First-principles data

| crystal | symmetry | system | method | work function [eV] |
|---|---|---|---|---|
| InAgYNa(110) surface | #99 | 5.1 Å thick | r²SCAN | 3.1 |